HZO in Pc, monoclinic, nitrogen-on-oxygen substitution complexed with a titanium-on-hafnium substitution (NO–TiHf), polar orthorhombic phase, alternating Hf/Zr (001) layers, charge state -1, O site coordinated by 2 Hf (2.12–2.24 Å) and 2 Zr (2.15–2.26 Å) / r2SCAN meta-GGA / Zr Bader charge (one atom, 3.9 Å from the defect center) 2.66 e / Hf Bader charge (one atom, 4.6 Å from the defect center) 2.65 e / O Bader charge (one atom, 4.9 Å from the defect center) -1.33 e
monoclinic zirconia, carbon-on-oxygen substitution complexed with a gallium-on-zirconium substitution (CO–GaZr), charge +1, on the O site with 3 Zr at 2.05 to 2.16 Å, atom: Zr with 6 O at 2.05 to 2.28 Å and 1 C at 2.40 Å, 2.1 Å from the defect / r2SCAN meta-GGA / ground-state q_Bader(Zr) 2.51 e / change in Zr Bader charge relative to the perfect crystal -0.16 e